| Crystal | Method | Remark | Result |
|---|---|---|---|
| H interstitial in an amorphous In-W mixed oxide (In:W = 5:1 by moles of metal) | r2SCAN meta-GGA | a learned potential made the glass; the activation energy is too high, to judge by measurements on In-Ga-Zn oxides | standard deviation over samples of the long-range migration barrier from the deepest site (charge +1) 0.22 eV |
| oxygen vacancy in amorphous In–Ga–Zn–O (In:Ga:Zn = 4:1:1) | DD-PBE0 | a learned potential made the glass; not checked against measurements | standard deviation over samples of the long-range migration barrier from the deepest site (charge +2) 0.18 eV |